Computed values

Q: What does r2SCAN meta-GGA give for BiCsFr2H2F4 (space group I4/mmm)?
A: The volume is 26 Å³ per atom.

Task: estimate the vdW-DF2 result for ScLu3S8 (space group P1).
Answer: volume 23 Å³ per atom

Task: estimate the DFT (PBEsol) result for BaSrTe2 (space group P4/mmm).
Answer: volume 39 Å³ per atom

Q: What does PET-OMat-S (machine-learned potential) give for ZrSn3O8 (space group Pmmm)?
A: The volume is 13 Å³ per atom.